First-principles data

crystal, symmetry, theory, total magnetic moment per atom [μB per atom]
Rb3AgNb4P8O32, "P1, No. 1", HSE06, 0.00
AlFe, "P4/mmm, No. 123", r²SCAN, 0.00
Sn5W8O22, P63/m, HSE06, 0.00
HgLa3O2, "Immm, No. 71", r²SCAN, 0.00
GaCu7, "Fm-3m, No. 225", r²SCAN, 0.00
Ba24RuV7O40, I-4m2, r2SCAN+U, 0.15
YRh2Ge2, I4/mmm, r²SCAN, 0.00
Bi15Ba8PO48, "P312, No. 149", r²SCAN, 0.00